DFT results

[GGA-PBEsol] AuAgIn2 (Pmma): ΔEf = -0.11 eV atom⁻¹
[PET-MAD-S 1.6 (machine-learned potential)] In2AlGaAs2Bi2 (No. 25), 1 + 1 superlattice: ΔEf = -0.19 eV atom⁻¹
[r²SCAN] yttrium scandium aluminum nitride (YScAl2N4) (No. 8): ΔEf = -1.57 eV atom⁻¹
[r²SCAN] Mg3SSe2 (I-4m2): ΔEf = -1.53 eV atom⁻¹
[PET-OMat-S+D3(BJ) (machine-learned potential)] ordered In0.5Ga0.5S, free-standing 2D crystal: ΔEf = -0.57 eV atom⁻¹
[PET-OMAD-S+D3(BJ) (machine-learned potential)] HfSi2C3 (P63mc): ΔEf = -0.07 eV atom⁻¹
[GGA-PBE] europium cadmium arsenide (EuCd2As2) (No. 164): ΔEf = -0.63 eV atom⁻¹
[SCAN] Al2VTaSc2As2 (No. 6), 1 + 1 superlattice (remark: doubtful: it includes the strain energy of another functional's geometry): ΔEf = -0.46 eV atom⁻¹
[rSCAN] BiNb3TaAsP2 (No. 25), 1 + 1 superlattice (remark: doubtful: it includes the strain energy of another functional's geometry): ΔEf = -0.55 eV atom⁻¹
[r²SCAN+D3(BJ)] PbSnCSi (No. 25), 1 + 1 superlattice (remark: doubtful: it includes the strain energy of another functional's geometry): ΔEf = 0.87 eV atom⁻¹
[MACE-MPA-0 (machine-learned potential)] GaAlNAs (No. 156): ΔEf = -0.48 eV atom⁻¹
[GGA-PBEsol] TaLi2SbS6 (No. 146), 1 + 1 superlattice: ΔEf = -0.69 eV atom⁻¹
[PET-OMat-S (machine-learned potential)] GaAlPSb (No. 6), 2 + 2 superlattice: ΔEf = -0.25 eV atom⁻¹
[GGA-PBEsol] Ni2Co2Si3Ge (No. 1), 2 + 2 superlattice (remark: doubtful: it includes the strain energy of another functional's geometry): ΔEf = -0.54 eV atom⁻¹
[r²SCAN] titanium zirconium germanide (TiZrGe) (No. 63): ΔEf = -0.69 eV atom⁻¹
[LDA] BAlAs2 (No. 156): ΔEf = -0.01 eV atom⁻¹